Calculations on BaZn2P2 (space group I4/mmm, no. 139) with r²SCAN yield a formation energy of -0.82 eV/atom.
With r²SCAN, we obtain for SrCaAs2O7 (space group P-1, no. 2) a formation energy of -2.28 eV/atom.
With r²SCAN, we obtain for Sc3MoRu4 (space group P4/mmm, no. 123) a formation energy of -0.45 eV/atom.
With r²SCAN, we obtain for LiPd2AgH2 (space group Cmmm) a formation energy of -0.24 eV/atom.
Calculations on Cs3HfF8 (space group I-42m, no. 121) with r²SCAN yield a formation energy of -3.25 eV/atom.
Calculations on La2Rh4CuSb3 (space group P-4m2, no. 115) with r²SCAN yield a formation energy of -0.84 eV/atom.
Calculations on LaNiC2 (lanthanum nickel carbide) (space group Cc, no. 9) with r²SCAN yield a formation energy of -0.33 eV/atom.
Calculations on Rb2CuVI6 (space group C2) with r2SCAN+U+rVV10 yield a formation energy of -0.92 eV/atom.